PBEsol run on Ru3Ir2Co (P-3m1), Pt substituting for Ir, 5.56% Pt finished: a-axis lattice constant = 2.661 Å, c-axis lattice parameter = 12.90 Å, average nearest-neighbor distance at the 12-coordinate dopant site = 2.695 Å, ΔV/V (per-atom volumes) = 0.121 %
PET-MAD-S 1.6 (machine-learned potential) run on Ca2Mg4Zn (R-3m), (0001) surface plane, t_film = 14.8 Å finished: surface energy = 0.62 J/m2
r2SCAN run on Fe2Co3Ni4 (C2/m), (001) surface, 10.5 Å film finished: work function = 4.64 eV
HSE06 run on Hf2Ni3CuAl2 (P3m1) (remark: doubtful: it includes the strain energy of another functional's geometry) finished: heat of formation = -0.59 eV atom⁻¹
HSE06 run on Ca2CdO3 (Immm), (001) surface plane, t_film = 5.0 Å finished: ionization potential = 3.55 eV
BEEF-vdW run on Sc4Ir2In (R-3m) finished: average DOS within approximately ±0.4 eV of the Fermi level = 0.631 states/eV per atom
TASK run on copper aluminum telluride (I-42d), rhenium substituting for copper, 1 out of 10 finished: cell spin magnetic moment = 2 μB, largest on-site spin moment = 1.340 μB
PBEsol run on Hg3ZnTe4 (I-42m) finished: Hill-averaged shear modulus G_H = 16.04 GPa, Young's modulus (Voigt–Reuss–Hill average) = 42.91 GPa, elastic tensor component C11 = 56.58 GPa, elastic tensor component C12 = 37.61 GPa, elastic tensor component C13 = 37.64 GPa, elastic tensor component C33 = 56.45 GPa